Formula; System; Functional; Shortest adsorbate-to-substrate Al–Rh bond distance [angstrom]; Shortest adsorbate-to-substrate C–Rh bond distance [angstrom]; Shortest adsorbate-to-substrate O–Rh bond distance [angstrom]; d(Al–C) in the adsorbate [angstrom]; Maximum C–C bond distance in the adsorbate [angstrom]; Largest Al-O bond length inside the adsorbate [angstrom]
Al(acac)(CH3) adsorbed on Rh(211); acac: acetylacetonate; rev-vdW-DF2; 2.45; 2.14; 2.19; 2.27; 1.50; 1.90